DFT results

When Er4UC4 (space group I4/m) is calculated with r2SCAN, the B0 is 112 GPa.